DFT results

ZrRuAl (P31m, trigonal), neutral zirconium-on-aluminum antisite defect, supercell size: 27 atoms by HSE06 → density of states within about 0.4 eV of the Fermi level 0.495 states/eV per atom